Calculated properties

tetragonal cesium rubidium osmium oxide CsRbOsO₄ in No. 82, ordered I4̄ structure with 78% unlike-atom pairs | LDA (remark: doubtful: it includes the strain energy of another functional's geometry) | energy relative to the I-4 order with 100% unlike pairs: -1.356 meV/atom